DFT results

Crystal & System & Theory & Remark & Nuclear quadrupole coupling constant C_Q of ¹⁷O [MHz] \\
\hline
a-In-Zn-O (cation ratio In:Zn = 1:2) & O atom (bonded to 1 In and 3 Zn; 2.76 Å from the defect) at an O vacancy holding one H (charge +1; as H on metal; the missing O was bonded to 2 In and 2 Zn; nearest metals Zn at 1.9 Å, In at 2.1 Å, In at 2.2 Å, Zn at 2.7 Å and Zn at 3.4 Å) & HSE06 on r2SCAN geometries & such values missed their lab check; a learned potential made the glass; includes a lasting rearrangement of the glass; the sign means little, as η is near 1 & -1.60 \\
a-In-Ga-O (cation ratio In:Ga = 2:1) & O atom (bonded to 2 In and 1 Ga; 3.27 Å from the defect) (the higher in coupling of 2 such) at an O vacancy holding one H (charge -1; as H on metal; the missing O was bonded to 1 In and 2 Ga; nearest metals In at 1.7 Å, Ga at 1.9 Å, Ga at 2.4 Å, In at 3.2 Å and Ga at 3.4 Å) & HSE06 on r2SCAN geometries & such values missed their lab check; a learned potential made the glass; it may ionize in a larger cell; metals trap two of the electrons, and in HSE06 such forms are almost never as stable as charge +1 & 5.50 \\
amorphous multicomponent oxide with In, Ga and Zn cations in a mole ratio of 2:3:1 & O atom (bonded to 3 Ga at 1.84 to 2.32 Å), defect-free, melt-quenched sample 4 & HSE06 on r2SCAN geometries & such values missed their lab check; a learned potential made the glass & 5.07 \\
amorphous multicomponent oxide with In, Ga and Zn cations in a mole ratio of 4:1:1 & O atom (bonded to 2 In and 1 Ga; 1.83 Å from the defect) at interstitial H (charge +1; as a hydroxyl; nearest metals Ga at 2.6 Å, In at 2.6 Å, In at 2.8 Å, In at 3.0 Å and In at 3.3 Å) & HSE06 on r2SCAN geometries & such values missed their lab check; a learned potential made the glass; the structure isn't a minimum in HSE06; includes a lasting rearrangement of the glass; the sign means little, as η is near 1 & -3.86 \\